ordered Mg0.25Hg0.25Zn0.5Te0.25Se0.75 [Cm]
functional: r2SCAN meta-GGA
average electron effective mass: 0.13 m₀

KNaS2Zn [P3m1]
functional: HSE06 hybrid DFT
average electron effective mass: 0.19 m₀